Calculated properties

Sc4NiPt3Se14 (space group R-3m) was studied in DFT-r2SCAN, where its energy of mixing from Sc2Ni2Se7 and Sc2Pt2Se7 in the Fd-3m structure equals 4.322 meV/atom.

Cu1 Ga1 Hg2 S2 Te2 (space group C2, No. 5) was studied in SevenNet-0 (machine-learned potential), where its volume equals 27.4 Å³/atom.

Within DFT-PBEsol, the neutral lanthanum vacancy (site 2 of 2) in In4 La3 Mg2 (space group C2/m, No. 12) (36-atom host supercell) is found to have a density of states within about 0.4 eV of the Fermi level of 0.690 states/eV per atom.

Within DFT (LDA), a tin-on-bismuth substitution (site 2 of 3) in Bi3 Sb1 Te6 (space group P2_1/m, No. 11) (1 in every 12 substituted) (remark: doubtful: it includes the strain energy of another functional's geometry) is found to have a substitution energy of 0.11 eV.

Within DFT (LDA), the (100) Ag2 Au2 Bi1 Sn1 surface (space group I4mm, No. 107) (6.2 Å thick) (remark: doubtful) is found to have a density of states within about 0.2 eV of the Fermi level of 0.250 states/eV per atom.

Ga substituting for Pt (site 7 of 7) in Pt7NiSi8 (space group Pm) (1 in 14) was studied in vdW-DF-C09 (remark: doubtful: it includes the strain energy of another functional's geometry), where its substitution energy equals 2.85 eV.

A gold-on-palladium substitution in Ni7 Pd1 (space group Fm-3m, No. 225) (1 in every 4 substituted) was studied in DFT-r2SCAN (remark: doubtful), where its net spin moment of the cell equals 21.66 μB.

Within DFT-HSE06, a beryllium-on-magnesium substitution in NiAs-type MgTe (12.5% Be-doped) is found to have a calculated widest gap near the Fermi level of 1.678 eV and a calculated gap between filled and empty levels of 1.678 eV. In the lab, undoped MgTe (phase not stated) shows a band gap of 3.6 eV.

Within DFT-HSE06, Br3 Cu1 Fe1 I1 (space group P1, No. 1) is found to have a calculated widest gap near the Fermi level of 2.096 eV, a calculated gap between filled and empty levels of 2.096 eV and a largest spin moment on one atom of 3.955 μB.

Within DFT-r2SCAN, Cd5 Hg2 S4 Se6 Zn3 (space group Cm, No. 8) is found to have a hole mass (harmonic mean over directions) of 0.270 m_e and an energy of mixing from HgZn4S2Se3 and HgCd4S2Se3 in the R3m structure of 9.408 meV/atom.

Within BEEF-vdW, Mn1 Na2 Se4 Zr1 (space group P2/m, No. 10) (remark: not the ground state) is found to have a calculated gap between filled and empty levels of 0.000 eV.

Within SevenNet-l3i5 (machine-learned potential), La4 N4 S1 Te3 Ti2 (space group Amm2, No. 38) is found to have a volume of 21.2 Å³/atom.

Within DFT-HSE06, Au3 In3 Pd1 Sn2 (space group P3m1, No. 156) is found to have a density of states within about 0.4 eV of the Fermi level of 0.296 states/eV per atom.

Ba2 Ca1 In2 Sb4 (space group C2/m, No. 12) was studied in DFT-HSE06 (remark: doubtful: it includes the strain energy of another functional's geometry), where its formation energy equals -0.84 eV/atom.

Within DFT-r2SCAN, a lithium-on-copper substitution (next to 8 Al, 1 Cu and 5 Ir) in Al8 Cu3 Ir2 Ni3 (space group P4mm, No. 99) (1 in every 6 substituted) is found to have a substitution energy of -0.40 eV.

Within DFT-r2SCAN, a mercury-on-indium substitution in D019 Ti3In (1 in every 6 substituted) (remark: doubtful: the average over energy may be far from the value at the Fermi level itself, and can even change the other way) is found to have a density of states within about 0.4 eV of the Fermi level of 1.177 states/eV per atom.

Within DFT (LDA), a two-dimensional crystal of P1 Sb1 (space group P-1, No. 2) (2-layer stack) (remark: doubtful) is found to have a work function of 4.68 eV.

Within DFT-HSE06, a neutral N vacancy (next to 1 Ga, 1 Sc and 2 Y) in YSc2GaN4 (space group Pm) (32-atom cell, from the pure elements) is found to have a formation energy of 3.42 eV.

Y3IrO7 (space group Cmcm) was studied in SevenNet-0 (machine-learned potential), where its volume equals 13.1 Å³/atom.

Within DFT (LDA), neutral interstitial carbon in C4 Hf1 Ta4 V1 (space group P2/m, No. 10) (30 atoms per supercell, pure elements as reference) (remark: doubtful: it includes the strain energy of another functional's geometry) is found to have a formation energy of -0.28 eV.

A manganese-on-cobalt substitution (6-fold site) in Co1 Cu1 Nb1 (space group Amm2, No. 38) (1 in every 12 substituted) was studied in DFT-r2SCAN, where its lattice constant a equals 7.958 Å, its lattice constant b equals 4.774 Å, its lattice constant c equals 8.487 Å, its mean distance from the doped site to its 6 nearest neighbours equals 2.457 Å and its change in volume per atom equals 0.631 %.

the (10-11) μ-Ta6Co7 surface (12.3 Å thick) was studied in DFT-HSE06 (remark: doubtful: it includes the strain energy of another functional's geometry), where its surface energy equals 3.31 J/m2.

Within DFT-r2SCAN, a neutral Lu vacancy (site 4 of 4) in Sr3Lu4O9 (space group R3) (32-atom cell, from the pure elements) is found to have a formation energy of 12.91 eV.

Within DFT-r2SCAN, the (110) Cu5 P2 surface (space group Ibam, No. 72) (10.2 Å thick) is found to have a mean distance to the nearest neighbour of 2.356 Å, a distance between the film's outermost nuclei of 9.020 Å and a shortest distance between two atoms of 2.297 Å.